Simulation summary

crystal & space group & system & theory & remark & result \\
\hline
Ge-alloyed polar Pca2₁ ZrO$_2$ with Ge on 6.25% of cation sites & - & stress-free, one quasi-random Zr30Ge2O64 cell, single domain, axis 1 the long one and 3 along the polarization as counted from fluorite & DFT (LDA) & not checked against measurements & elastic constant C11 350 GPa; elastic constant C22 380 GPa; elastic constant C33 381 GPa; elastic constant C23 135 GPa; elastic constant C13 118 GPa; elastic constant C12 141 GPa \\
HBr on amorphous Si$_3$N$_4$ (4.3 NH$_2$ and 4.3 NH per nm²) & - & coverage 0.86 per nm², intact & r²SCAN+rVV10 & one small patch, and a learned potential made the glass; the surface is metastable, as it has a lower form; at best metastable, as a reacted form is lower in r2SCAN+rVV10 & shortest nonbonded distance from adsorbate Br to surface N 2.98 Å; largest change in Br-H bond length on adsorption 0.015 Å \\
amorphous SiO2 with 4.1 OH per nm² & - & reaction [C4H10O3P]* + Ru(dmbd)(CO)3 → [C4H10O3P]Ru(dmbd)(CO)2* + CO (Ru(dmbd)(CO)3 = tricarbonyl(2,3-dimethylbutadiene)ruthenium) at a full inhibitor layer of butylphosphonic acid (bound by BuPO3H2 + OH* → PC4H10O3* + H2O; 3.4 per nm²), 1.45 nm² cell, gas at 10 Pa & transition-state theory on optB88-vdW//r²SCAN+rVV10 & not checked against measurements; one patch of a glass that a learned potential made; the slab has a lower form; with estimated vibrations & Arrhenius activation energy of desorption of the gaseous product (250 °C) 0.28 eV; log10 of the rate constant of desorption of the gaseous product in s⁻¹ (250 °C) 10.5 \\
CH2CHCHCH2O adsorbed on Ru(10-11) & - & - & rev-vdW-DF2 & - & shortest bond from adsorbate C to surface Ru 2.13 Å; shortest bond from adsorbate H to surface Ru 1.83 Å; shortest bond from adsorbate O to surface Ru 2.06 Å; longest C-H bond length within the adsorbate 1.19 Å; longest C-C bond length within the adsorbate 1.52 Å; C-O bond length within the adsorbate 1.43 Å \\
gas-phase dissociative electron attachment e⁻ + SiMe2(OSiH3) → SiMe(OSiH3) + CH3⁻ & - & - & CCSD(T)//ωB97X-D3(BJ) & not checked against measurements & thermochemical threshold energy at 0 K 2.22 eV \\
Si(100)-(2×1) with the dangling bond of every dimer atom saturated by one Cl & - & C atom (in C4H10AlO; bonded to 3 H and C; one of 2 alike) of reacted AlMe2(OiPr) (split into C4H10AlClO (with Cl from the slab, with no bond to the surface) and CH3 (on Si)), coverage 0.85 per nm² & r²SCAN on r²SCAN+rVV10 geometries & other products may be lower & Bader charge of C (ground state) -0.02 e; Bader charge of C (with the core hole, counting its charge) -1.12 e; adsorbate's gain of Bader electrons with the core hole (which overstates the charge transfer) 0.09 \\
InGaZnO$_4$ (amorphous) & - & Zn atom (bonded to 5 O; 3.81 Å from the defect) at interstitial H (charge +1; as a hydroxyl; nearest metals Zn at 2.3 Å, Zn at 2.5 Å, In at 2.5 Å, In at 2.6 Å and In at 2.8 Å) & LAK on r²SCAN geometries & such values missed their lab check; a learned potential made the glass & quadrupole coupling C_Q of ⁶⁷Zn -22.8 MHz \\
Si-terminated PtSi(011) slab (axes b < a < c) carrying adsorbed PtF$_2$ & - & - & optB88-vdW//rev-vdW-DF2 & the same calculation in rev-vdW-DF2 missed its lab check; some starts fell apart, so it may be short-lived & adsorption energy (negative if bound) -3.48 eV; formation energy (against Pt(s), HF(g) and H2(g)) 0.90 eV \\
surface-hydroxylated m-HfO$_2$($\bar{1}$11) (2.3 OH_t and 2.3 OH_br per nm²) & - & surface Hf atom (bonded to 6 O, and to O of the adsorbate; 1.8 Å below the adsorbate-free surface's top heavy atom; one of 2 alike) beside reacted HCOOH (split into CHO2 (on Hf) and H (on O)), coverage 0.76 per nm² & r²SCAN ΔSCF on r²SCAN+rVV10 geometries & its lab check passed, but had no case like this; its calibration, in a metal, may not carry over; other products may be lower; less sure for a transition metal in a compound & core-level Hf 4f7/2 binding energy (from the vacuum level of the adsorbate-free surface, calibrated to one measured line) 21.49 eV \\
surface decomposition of Rh(CH$_2$CHCCH$_2$)* to Rh* + CH$_2$CHCCH$_2$* over Rh(111) & - & - & r²SCAN+rVV10//rev-vdW-DF2 & this method puts whole depositions too far uphill; the slab's lower magnetic state isn't used & reaction energy (each species adsorbed separately) 0.25 eV \\
Co(0001) with 1.2×10¹⁴ cm⁻² Br adsorbed on the terrace & - & etch step *Co + *Br → CoBr(g) (the Co is an adatom, and takes Br from the terrace), 0.84 nm² cell & rev-vdW-DF2//r²SCAN+rVV10 & not checked against measurements; the product is barely a minimum & reverse barrier (from the adsorbed products) 0.00 eV \\
amorphous phase of ZrO$_2$ & - & reaction Zr-O + H2O → Zr-OH + H-O of one molecule with one Zr-O bond, at one 1.99 Å bond picked for a low transition state, with the attacked Zr bonded to 6 O, and the leaving O to 2 Zr at an angle of 119° to the bond & r²SCAN+rVV10 & not checked against measurements; a learned potential made the glass; other bonds change too; the search is unsure in glasses with a metal & energy of the molecule beside the bond before it reacts (relative to the free gas and the empty glass) -0.53 eV \\
the Σ73 (830)[001] symmetric tilt grain boundary in fcc Cu & - & - & RPBE & not checked against measurements & work of separation 1.92 J/m² \\
aqueous-phase conversion of H$_3$PO$_4$ and Sn(OH)$_3$(OIn(OH)$_2$(H$_2$O)) to Sn(OH)$_3$(OP(O)(OH)$_2$) and In(OH)$_3$(H$_2$O) & - & undissociated molecules at 1 mol/L in pure water, no explicit solvent & ωB97M-V/SMD//B3LYP-D4 & checked against only a few measurements & Gibbs energy of reaction at 25 °C -5.4 kJ/mol; electronic energy of reaction 5.8 kJ/mol \\
near-interface trivalent carbon defect (C in place of a top-layer Si, bound to three C) in model 4 of the polar-face SiO$_2$/4H-SiC stack & - & 0.9 Å into the 4H-SiC from interface 1, the Si face, (0001), of 4H-SiC against SiO2, total charge +1, reaction: C-H + H on an anion → bare C + H2 & r²SCAN + transition-state theory with a kT/h prefactor & one path at one site in one model; the reactants have a lower arrangement; the same calculation in HSE06 missed its lab check & log10 of the zero-point-corrected forward rate per second (at 125 °C) -6.7; log10 of the zero-point-corrected forward rate per second (at 400 °C) 1.5 \\
Mg & P6$_3$/mmc, #194 & slip by 1/3[2-1-10] on (0001) & PBEsol on r²SCAN geometries & not checked against measurements & unstable stacking fault energy (relaxed only along the normal) 278 mJ/m² \\
ZrSiO4 & I41/amd & H on O's site & DFT (r2SCAN) & - & Bader charge of the H atom (defect charge +1) -0.73 e; Bader charge of the H atom (defect charge -1) -0.51 e \\
Si$_2$Cl$_6$(a) → SiCl$_2$SiCl$_3$(a) + Cl(a) on the Si-terminated (110) face of Mo$_3$Si & - & - & harmonic transition-state theory on optB88-vdW//rev-vdW-DF2 & the same calculation in rev-vdW-DF2 missed its lab check on barriers; DFT didn't follow the whole path & log10 of the forward rate constant in s⁻¹ (200 °C) 11.6; log10 of the forward rate constant in s⁻¹ (300 °C) 11.7; log10 of the forward rate constant in s⁻¹ (400 °C) 11.8; log10 of the backward rate constant in s⁻¹ (300 °C, per site at unit coverages) 0.2; log10 of the reaction probability per collision from the gas (300 °C) -0.1 \\
pristine α-Al$_2$O$_3$(0001) & - & etch step (*Br)2(*O)3AlBr → the surface without it + AlBr3(g) (AlBr3 leaving; once the site has reacted with 3 HBr), 1.37 nm² cell & HSE06-D3(BJ)//r²SCAN+rVV10 & not checked against measurements; other bonds change too; the products lie above the transition state; the saddle covers only part of the step & overall barrier (largest rise from any state to a later one, desorption included) 6.11 eV \\
gaseous GeMe(SiH3) & - & name: methyl(silyl)germanium & CCSD(T)//ωB97X-D3(BJ) & not checked against measurements & vertical ionization energy 8.33 eV; adiabatic ionization energy 7.78 eV; vertical electron affinity 1.16 eV; adiabatic electron affinity 1.31 eV; anion vertical detachment energy 1.40 eV \\
clean tungsten (110) surface & - & reaction MoO2Cl2 → MoO2Cl* + Cl* at a full inhibitor layer of acetic acid (bound by AcOH → C2H3O2* + ½ H2; 7.4 per nm²), 1.48 nm² cell, gas at 10 Pa & transition-state theory on optB88-vdW//r²SCAN+rVV10 & not checked against measurements; from a constrained structure, not a true saddle; the adsorbed precursor is ionized, so this holds only at about one per cell; the inhibitors move aside, over an unknown barrier; with estimated vibrations & Arrhenius activation energy of the reaction from the adsorbed state (400 °C) 1.78 eV; log10 of the rate constant of the reaction from the adsorbed state in s⁻¹ (400 °C) -1.7; log10 of the forward rate per site in s⁻¹, ignoring the reverse reaction (400 °C) -8.5 \\
P_Si in Ti$_5$Si$_3$(0001) (Si/Ti-terminated, site depth 2.6 Å) & - & - & rev-vdW-DF2 & this method missed its lab check on pure metals & substitution energy (P taken from gaseous PH3 minus 3/2 H2, Si returned to solid Si) -1.35 eV; segregation energy (from the like site 5.1 Å deep, negative if this site is favored) 0.01 eV \\
the reaction C2H2* → 2 CH* on Ir(111) & - & - & harmonic transition-state theory on rev-vdW-DF2 & this method missed its lab check on barriers & log10 of the forward rate constant in s⁻¹ (200 °C) 6.7; log10 of the forward rate constant in s⁻¹ (300 °C) 7.7; log10 of the forward rate constant in s⁻¹ (400 °C) 8.5; log10 of the backward rate constant in s⁻¹ (300 °C, per site at unit coverages) 1.8; log10 of the reaction probability per collision from the gas (300 °C) 0.0 \\
the gas-phase dissociation CH2Cl2⁺ → CHCl2 + H⁺ & - & - & ωB97M-V//ωB97X-D3(BJ) & not checked against measurements & dissociation energy at 0 K 6.52 eV \\